Calculated properties

When the etch step F2(g) → F (on a further Si) + F (on its neighbour Ge and a further Si), with the surface's Ge-Si parted (the first reaction of F2 near the Si-Ge back bond of (*Ge)2SiF2; once the site has reacted with 1 F2; Ge in place of two of the site's Si neighbours) on (2×1) Si(100) with F on every dimer atom, one each (in-plane supercell area: 1.18 nm2) is calculated with r2SCAN+rVV10 (remark: this method missed its lab check on barriers; another bond may react more easily; the saddle may be that of another motion), the forward activation barrier starting from the adsorbed reactant is 0.03 eV, the energy of the transition state relative to the isolated reactants is -0.15 eV, the reverse activation energy is 5.58 eV and the overall energy barrier (largest energy rise from any state to any later state) is 0.03 eV.

When decomposition of adsorbed CCHCHC(C)C to adsorbed CCHCHCC and adsorbed atomic carbon on the Ru(10-15) surface is calculated with rev-vdW-DF2, the d_TS(C–C) of the breaking bond is 2.00 angstrom, the modulus of the imaginary harmonic frequency of the transition structure on a rigid slab is 440 cm^-1, the transition-state net Bader charge of the adsorbate is -1.76 e and the zero-point energy contribution to the forward activation barrier is -0.06 eV.

We ran DFT-r2SCAN on an O vacancy in amorphous InGaZnO4 (cooled at 270 K/ps) (168-atom sample no. 5) (remark: a learned potential made the glass; not checked against measurements) and found that its all-O-site mean energy relative to the global minimum found, q = +2, each site only locally optimized is 1.02 eV and its σ(E) across all O sites, charge state +2, local relaxation only is 0.62 eV.

When a nearest-neighbor O_C–v_Si pair in 3C-SiC (3C polytype, charge 0, spin 1, about C3v symmetry, nucleus: Si with 4 C at 1.83 to 1.91 Å, 1.83 Å from the atom with the most spin, mean of 6 alike) is calculated with DFT-HSE06 (remark: the isotropic part lacks core polarization), the isotropic hyperfine constant a(²⁹Si) is 11.1 MHz and the anisotropic part b of the silicon-29 hyperfine interaction (where A∥ = a + 2b) is -0.50 MHz.